First-principles data

We ran MACE-MPA-0 (machine-learned potential) on Hf2S (P63/mmc, hexagonal) (-1.2% (10-10) biaxial strain) and found that its strain energy per atom is 4.470 meV atom⁻¹ and its mean in-plane stress (negative in compression) is -3.062 GPa.
We ran rev-vdW-DF2 on K2ThBr6 (P-31m, trigonal) (uniaxially strained by +2% along [11-20]) and found that its strain energy per atom is 0.551 meV atom⁻¹ and its uniaxial stress (tension positive) is 0.261 GPa.
When GaAl3P2Sb2 (P-4m2, tetragonal) (uniaxially strained by -1% along [001]) is calculated with rev-vdW-DF2, the strain energy per atom is 0.481 meV atom⁻¹ and the uniaxial stress (tension positive) is -0.608 GPa.
We ran BLYP on Hf3Fe2Ni (P4/mmm, tetragonal) (uniaxially strained by +3% along [100]) (remark: doubtful) and found that its strain energy per atom is 8.285 meV atom⁻¹.